Computed values

formula, method, remark, activation energy relative to the separately adsorbed reactants [eV]
RhCl(PF3)2* + Al(CH3)2* → Al(CH3)2Cl* + Rh(PF3)2* on Rh(100), RPBE//rev-vdW-DF2, a bond is so stretched that an adsorbate may be little more than its pieces, 0.17